Computed values

Formula & Symmetry & Functional & Remark & ΔE$_{mix}$ vs. F-43m Sc$_{5}$CuS$_{8}$ and F-43m Sc$_{5}$CuSe$_{8}$ [meV atom⁻¹] \\
\hline
Sc5CuSe5S3 & Cm & B1WC & doubtful: it includes the strain energy of another functional's geometry & -0.215 \\